Computed values

| Formula | Space group | System | experimental value | Functional | Remark | Result |
|---|---|---|---|---|---|---|
| Mo3W2N5 | No. 187 | - | - | DFT-PBEsol | - | minimum optical phonon frequency ω_min at the Γ point (imaginary modes negative) 65.21 cm^-1 |
| CuAl | Pnma | - | - | DFT (r2SCAN) | - | minimum optical phonon frequency ω_min at the Γ point (imaginary modes negative) 42.72 cm^-1 |
| Cs3RbLi2P2 | Pm | -1.5% uniaxial strain along [100] | - | DFT-PBEsol | - | minimum optical phonon frequency ω_min at the Γ point (imaginary modes negative) 38.60 cm^-1 |
| Sn5GeSi4C2 | No. 8 | - | - | DFT (r2SCAN) | - | minimum optical phonon frequency ω_min at the Γ point (imaginary modes negative) 64.09 cm^-1 |
| Rb2SeCl6 | Fm-3m | - | - | DFT (r2SCAN) | - | minimum optical phonon frequency ω_min at the Γ point (imaginary modes negative) 41.53 cm^-1; relative permittivity εr (electronic contribution, averaged over directions) 3.336; n∞ (orientational average) 1.827; refractive index difference ne − no 0.000 |
| Zn3Se2Te | Pmm2 | - | - | DFT (r2SCAN) | - | minimum optical phonon frequency ω_min at the Γ point (imaginary modes negative) 42.30 cm^-1 |
| ZnCuAs | No. 186 | - | - | PET-MAD-S 1.6 (machine-learned potential) | - | minimum optical phonon frequency ω_min at the Γ point (imaginary modes negative) 30.06 cm^-1 |
| AuBa2 | No. 164 | +1.5% shear deformation between [11-20] and [0001] | - | DFT-PBEsol | - | minimum optical phonon frequency ω_min at the Γ point (imaginary modes negative) 61.33 cm^-1 |
| Al2S2Se | No. 71 | - | - | DFT-PBEsol | - | minimum optical phonon frequency ω_min at the Γ point (imaginary modes negative) 48.56 cm^-1; relative permittivity εr (electronic contribution, averaged over directions) 8.286; n∞ (orientational average) 2.879 |
| Sc5C3N | P63mc | +4.5% shear strain between [0001] and [1-100] | - | DFT-PBEsol | doubtful: differences from other cells or methods may come from unequal k-meshes, smearings or other settings | minimum optical phonon frequency ω_min at the Γ point (imaginary modes negative) 35.56 cm^-1 |
| tetragonal zircon bismuth vanadate | No. 141 | (001) biaxial strain, ε∥ = +1.6%, ε⊥ = 0 | unstrained BiVO4 (phase not stated): refractive index 2.45 (at 670 nm, mean index) | DFT (r2SCAN) | - | minimum optical phonon frequency ω_min at the Γ point (imaginary modes negative) 15.99 cm^-1; relative permittivity εr (electronic contribution, averaged over directions) 5.227; n∞ (orientational average) 2.286; refractive index difference ne − no 0.332 |
| PbZnAg2Te4 | No. 82 | - | - | SevenNet-0 (machine-learned potential) | - | minimum optical phonon frequency ω_min at the Γ point (imaginary modes negative) 22.63 cm^-1 |
| GeBiTe2Se | No. 5 | - | - | r²SCAN+D3(BJ) | - | minimum optical phonon frequency ω_min at the Γ point (imaginary modes negative) 25.50 cm^-1 |
| Al2ZnZr | No. 123 | - | - | optB88-vdW | - | minimum optical phonon frequency ω_min at the Γ point (imaginary modes negative) 137.4 cm^-1 |
| SrGeNb2O8 | No. 12 | - | - | SevenNet-0 (machine-learned potential) | - | minimum optical phonon frequency ω_min at the Γ point (imaginary modes negative) 70.15 cm^-1 |
| NiCuBa2Ge6 | No. 38 | at p = 2 GPa | - | MACE-MPA-0 (machine-learned potential) | - | minimum optical phonon frequency ω_min at the Γ point (imaginary modes negative) 68.66 cm^-1 |
| BaAsH | P21/m | - | - | hybrid DFT (HSE06) | - | minimum optical phonon frequency ω_min at the Γ point (imaginary modes negative) 51.58 cm^-1 |
| CdAg2GeS3Se | No. 8 | - | - | DFT-PBEsol | - | minimum optical phonon frequency ω_min at the Γ point (imaginary modes negative) 31.19 cm^-1 |
| InPd3Mg2 | No. 166 | - | - | MACE-MPA-0 (machine-learned potential) | - | minimum optical phonon frequency ω_min at the Γ point (imaginary modes negative) -54.79 cm^-1 |
| GaPSSe3 | P1 | +1% biaxial strain in the (001) plane | - | DFT-PBEsol | - | minimum optical phonon frequency ω_min at the Γ point (imaginary modes negative) 52.81 cm^-1; relative permittivity εr (electronic contribution, averaged over directions) 7.316; n∞ (orientational average) 2.705 |
| Sn3S3Se2Te | No. 146 | - | - | optB88-vdW | - | minimum optical phonon frequency ω_min at the Γ point (imaginary modes negative) 56.25 cm^-1 |
| V2SiO5 | No. 141 | - | - | MACE-MPA-0 (machine-learned potential) | - | minimum optical phonon frequency ω_min at the Γ point (imaginary modes negative) 105.3 cm^-1 |
| Ga2Pt2ScCa | No. 164 | - | - | DFT-PBEsol | - | minimum optical phonon frequency ω_min at the Γ point (imaginary modes negative) 66.38 cm^-1; phonon resistivity ρph perpendicular to c at T = 300 K 21.14 μΩ·cm; ρc (phonon-limited, 300 K) 39.35 μΩ·cm; electron-phonon interaction constant lambda 0.530; electronic mean free path ℓ at 300 K 4.887 nm |
| α-lithium iodate | - | at p = 10 GPa | LiIO3 (α, P63) at ambient pressure: thermal conductivity 0.65 W/(m K) (single crystal, along c), thermal conductivity 1.27 W/(m K) (single crystal, in the basal plane) | DFT-PBEsol | - | minimum optical phonon frequency ω_min at the Γ point (imaginary modes negative) 175.3 cm^-1; isotropic average of the lattice thermal conductivity tensor at 300 K 6.226 W/m-K; phonon thermal conductivity perpendicular to the c-axis at 300 K 5.792 W/m-K; lattice thermal conductivity κL along c at 300 K 7.093 W/m-K; average lattice thermal conductivity of the isotopically pure crystal at 300 K 6.238 W/m-K |